Calculated properties

CoF<sub>6</sub>In (R-3); DFT-PBEsol (remark: doubtful: the average over energy may be far from the value at the Fermi level itself, and can even change the other way); DOS within ~0.2 eV of E<sub>F</sub>: 0.780 states/eV per atom
Mg2CdZn2S5 (I-4m2); DFT-r2SCAN; cell volume per atom: 21.9 A^3/atom